With PBEsol, we obtain for the lithium tantalum oxide LiTaO2 in P6_3/mmc a lattice parameter a of 2.887 Å, a c-axis length of 10.45 Å, a calculated density of 9.681 g cm⁻³ and an average nearest-neighbour interatomic distance of 2.110 Å.